orthorhombic Pd2GeSi [Pmn2_1] was studied in DFT-PBE, where its density of states N(E) averaged over approximately EF ± 0.2 eV equals 0.251 states/eV per atom.